Calculated properties

ZrTi5Sn2 (space group I4/mmm) by PBEsol => volume 18.0 Å3/atom
LiLa2AgO2Se2 (space group P-4m2) by PBEsol => static dielectric constant ε_0 18.6
Hf2Ge (space group I4/mcm), +1% uniaxial strain along [110], other dimensions held by HSE06 => min. optical phonon freq. at Γ (imag. as negative) 75.55 cm⁻¹
HfRh2Cu (space group P4/mmm) by optPBE-vdW => K_0 187 GPa
Hg3SnSeTe3 (space group P4/mmm) by HSE06 => ΔH_f -0.12 eV per atom
ordered Na0.5Li1.5BF5 (space group C2/m), biaxially strained by +1% in the (001) plane by r2SCAN => theoretical minimum direct energy gap 8.270 eV
TlInCd2F4Cl2 (space group I4mm) by LDA => direction-averaged optical dielectric constant 3.793, isotropically averaged refractive index n(λ → ∞) 1.948
AsTeS2 (space group P1) by PET-OMat-S+D3(BJ) (machine-learned potential) => min. optical phonon freq. at Γ (imag. as negative) 48.45 cm⁻¹
LuScTe2BrCl (space group Pmm2) by HSE06+D3 (remark: without LO-TO splitting) => highest optical phonon frequency at Γ 280 cm⁻¹
TiGe3C4 (space group R3m) by GFN1-xTB (tight binding) => single-crystal elastic constant C13 85.28 GPa, single-crystal elastic constant C33 279.1 GPa, single-crystal elastic constant C44 61.82 GPa, ν_H 0.282, aggregate compressional wave velocity V_P 7.045 km/s, speed of sound (shear waves, polycrystal) 3.884 km/s
monoclinic CaSi2O5 by r2SCAN => average distance from Si to its 4 nearest neighbors 1.700 angstrom
AgHS (space group Aem2) by HSE06+D3(BJ) (remark: doubtful: it relaxed to a cell whose proportions differ from the given one's by over 8%) => volume 17.7 Å3/atom
HfPtS4 (space group P-3m1), biaxially strained by +2% in the (0001) plane by LDA => strain energy 9.553 meV/atom, average in-plane stress (tensile positive) 3.903 GPa
Al5P2As2Sb (space group R3m) by HSE06 => theoretical minimum direct energy gap 1.466 eV
Na2YBiTe4 (space group P2/m), biaxially strained by -1% in the (100) plane by PBEsol (remark: without LO-TO splitting) => highest optical phonon frequency at Γ 173 cm⁻¹
Al4AsS3 (space group I4/mmm), +1.2% [001] uniaxial strain by rVV10 => near-Fermi-level density of states (DOS, window half-width ≈ 0.2 eV) 0.332 states/eV per atom
MoNiSi2 (space group P4/nmm) by PET-OMAD-S (machine-learned potential) => volume 12.8 Å3/atom
CsK2I3 (space group P-3m1) by PBEsol => ΔH_f -1.66 eV per atom
BaMgBiBr (space group R-3m) by r2SCAN => theoretical minimum direct energy gap 1.552 eV
Cs2PdSe2 (space group Immm), constrained to the Cs2PdS2 lattice by r2SCAN => static dielectric constant ε_0 8.4
Au2MgSiS4 (space group Pmn21) by r2SCAN => min. optical phonon freq. at Γ (imag. as negative) 25.16 cm⁻¹, direction-averaged optical dielectric constant 6.065, isotropically averaged refractive index n(λ → ∞) 2.463
Cd2AgZn (space group Pm) by HSE06 => volume 18.9 Å3/atom
Ti2Zn3Ga (space group Pmm2), constrained to the Zr2Zn3Ga lattice by vdW-DF3-opt2 => theoretical band-gap energy 0.00 eV
LaCu4In (space group F-43m), biaxially strained by +2% in the (001) plane by r2SCAN => density 8.311 g/cc, mean nearest-neighbour distance 2.704 angstrom, shortest bond length from La to its first coordination sphere 3.044 angstrom, longest La bond length in the first coordination shell 3.207 angstrom, lattice strain Δd/d_0 of the (001) planes -2.227 %